Ag5In3 (Cmmm) / optB88-vdW / density of states within about 0.4 eV of the Fermi level 0.317 states/eV per atom
IrPt<sub>3</sub>Ge<sub>4</sub> (iridium platinum germanide) (Pm), neutral v<sub>Ir</sub>, supercell size: 32 atoms / HSE06 / density of states within about 0.4 eV of the Fermi level 0.195 states/eV per atom
V<sub>10</sub>Ge<sub>7</sub> (vanadium germanide) (P-31m), neutral antisite vanadium on the Ge sublattice (6-fold site), supercell size: 34 atoms / r2SCAN+SOC / density of states within about 0.4 eV of the Fermi level 0.738 states/eV per atom
δ-AuSn (P63/mmc), Cu substituting for Au, 1 in 16 / r²SCAN / density of states within about 0.4 eV of the Fermi level 0.318 states/eV per atom
Zr<sub>6</sub>TiC<sub>7</sub> (zirconium titanium carbide) (R-3m), neutral N<sub>i</sub>, supercell size: 42 atoms / HSE06 / density of states within about 0.4 eV of the Fermi level 0.152 states/eV per atom
intermetallic VNi<sub>5</sub>In (P4/mmm), neutral In<sub>V</sub>, supercell size: 28 atoms / r²SCAN / density of states within about 0.4 eV of the Fermi level 0.576 states/eV per atom
RhAu7 (Fm-3m) / HSE06 / density of states within about 0.4 eV of the Fermi level 0.418 states/eV per atom
intermetallic Sr<sub>4</sub>CaAl<sub>9</sub> (R-3m), Ga<sub>Al</sub> (site 1 of 3), Ga doping level: 3.7% / PBEsol / density of states within about 0.4 eV of the Fermi level 0.456 states/eV per atom
LiFePb2O6 (R3) / LDA+SOC / density of states within about 0.4 eV of the Fermi level 0.325 states/eV per atom / largest spin moment on one atom 1.253 μB / largest orbital moment on one atom, in size 0.010 μB
Zr3GaN2 (P63/mmc), P substituting for N, 1 in 12 / PBEsol / density of states within about 0.4 eV of the Fermi level 0.425 states/eV per atom
intermetallic Fe<sub>14</sub>CoPt (Pm-3m) / PBEsol / density of states within about 0.4 eV of the Fermi level 0.842 states/eV per atom / spin polarisation near the Fermi level 11.42 % / largest spin moment on one atom 2.535 μB
intermetallic TaRuNiCu (Pmmm), Fe<sub>Cu</sub>, 1 in every 8 substituted / PBEsol / density of states within about 0.4 eV of the Fermi level 0.436 states/eV per atom / spin polarisation near the Fermi level -15.84 % / net spin moment of the cell 1.137 μB / largest spin moment on one atom 1.183 μB